First-principles data

Crystal & Symmetry & Case & Functional & Remark & Result \\
\hline
Bi₂IrO₆ & Pc, No. 7 & - & optB86b-vdW & doubtful: it includes the strain energy of another functional's geometry & formation energy -1.2 eV/atom \\
Al₂B₄N₅As & R3, No. 146 & Zn_Al center (site 2 of 2), 1 in 8 & DD-PBE0 & - & calculated widest gap near the Fermi level 3.327 eV; calculated gap between filled and empty levels 1.157 eV; net spin moment of the cell 1 μB; largest spin moment on one atom 0.155 μB \\
InPdPtLa(11-20) surface & R3m, No. 160 & 4.6 Å film & PET-OMat-S (machine-learned potential) & - & surface energy 0.9 J/m2 \\
Na2BeGeAs2 & P3m1 & neutral As vacancy (next to 3 Ge), 54-atom cell, from the pure elements & AM05 & doubtful: it includes the strain energy of another functional's geometry & formation energy 2.1 eV \\
ordered Cd₀.₆Zn₀.₄S₀.₄Se₀.₆ & R3m, No. 160 & - & r2SCAN+D3(BJ) & - & hole mass (harmonic mean over directions) 0.359 m_e \\
RhPt5 & P4/mmm & Pd substituting for Pt (site 3 of 3), 1 in 45 & DFT (r2SCAN) & - & substitution energy 0.1 eV \\
HgCd₅S₃Se₃ & P3m1, No. 156 & Mn_Cd center (site 1 of 5), 1 in 15 & DFT-PBEsol & - & net spin moment of the cell 5 μB; largest spin moment on one atom 4.164 μB \\
La₂SeF₂Cl₂ & R-3m, No. 166 & Seᵢ (q = 0) center, 28-atom cell, from the pure elements & optB88-vdW & doubtful: it includes the strain energy of another functional's geometry & formation energy 2.2 eV \\
L12 Co₃Ta & - & Sb_Co center, 1 in 24 & hybrid DFT (HSE06) & doubtful: it includes the strain energy of another functional's geometry & substitution energy 0.5 eV \\
Ga₄NiTi₅ & P4/mmm, No. 123 & - & DFT (r2SCAN) & - & density of states within about 0.2 eV of the Fermi level 0.747 states/eV per atom \\
Mo₂V₃ZrN₆ & P3m1, No. 156 & - & DFT-PBEsol & - & density of states within about 0.4 eV of the Fermi level 0.498 states/eV per atom \\
WTa₃S₇Se & Cm, No. 8 & Nᵢ (q = 0) center, 36-atom cell, from the pure elements & r2SCAN+rVV10 & - & formation energy 1.4 eV \\